Simulation summary

Crystal, System, Method, Remark, ΔE_ads relative to the clean surface (positive = weaker adsorption) [eV]
MoCp2Cl2 adsorbed on Mo(110) precovered with 24.0 B per nm², 1.75 nm² cell, rev-vdW-DF2, this method missed its lab check on clean surfaces; an adsorbed state may be short-lived; it may split as it lands; the search may have missed a lower arrangement of the layer; the clean surface was searched harder than the layer; it binds differently on the clean surface, 1.26
(CH3)2NNH2 adsorbed on NH-precovered Ru(0001) with 9.8 NH per nm², 1.02 nm² cell, rev-vdW-DF2, this method missed its lab check on clean surfaces; it binds differently on the clean surface, 1.16
COOH coadsorbed with EtCp on Rh(111) (EtCp preadsorbed at 1.9 nm⁻²), 1.57 nm² cell, optB88-vdW//rev-vdW-DF2, the same calculation in rev-vdW-DF2 missed its lab check on clean surfaces; the clean surface's cell may differ in width, -0.07
IrF6 on H-precovered Ir(211) (5.5 H/nm²), 1.09 nm² cell, r²SCAN+rVV10//rev-vdW-DF2, the same calculation in rev-vdW-DF2 missed its lab check on clean surfaces; an adsorbed state may be short-lived; it binds differently on the clean surface, 0.92